Formula	Symmetry	Case	Theory	Result
Ba2RuNbO6	P4/mmm	biaxially strained by +1.5% in the (110) plane	LDA	mean density of states in a window of roughly ±0.2 eV centred on E_F 0.400 states/eV per atom; DOS spin polarization near E_F -4.04 %; maximum local spin moment 0.439 μ_B; strain-induced change in total energy 5.996 meV atom⁻¹; average in-plane normal stress (+ tensile, − compressive) 5.190 GPa
MnFe2Pt	P3m1	-	SCAN	mean density of states in a window of roughly ±0.2 eV centred on E_F 0.904 states/eV per atom; Fermi-surface average of v_F 3.067 10⁵ m/s; DOS spin polarization near E_F -62.96 %; maximum local spin moment 3.569 μ_B